MS0 run on Rb2HgGeSe4 (I-4), Ra substituting for Rb (8-fold site), 1 in 8 finished: substitutional energy = -0.8 eV
BLYP run on LaRuNAs (P4/nmm), (100) surface, 4.0 Å film finished: vacuum work function = 2.5 eV